{"formula": "antipolar Pbca-HfO₂ with 3.12% of the host cations replaced by beryllium and 1.56% of the oxygen sites left vacant to compensate", "case": "clamped to the polar phase's (111) plane at 0% biaxial strain, in its own lowest orientation, one quasi-random Hf31BeO63 cell", "xc": "r²SCAN+rVV10", "mean Bader charge on Be atoms [e]": 1.76, "mean Bader charge on Hf atoms [e]": 2.73, "mean Bader charge on O atoms [e]": -1.37}
{"formula": "polar orthorhombic (Pca21) ZrO2 with Be on 3.12% of the cation sites and compensating vacancies on 1.56% of the O sites", "case": "clamped to the polar phase's (111) plane at 0% biaxial strain, in its own lowest orientation, one quasi-random Zr31BeO63 cell", "xc": "r²SCAN+rVV10", "mean Bader charge on Be atoms [e]": 1.76, "mean Bader charge on Zr atoms [e]": 2.69, "mean Bader charge on O atoms [e]": -1.35}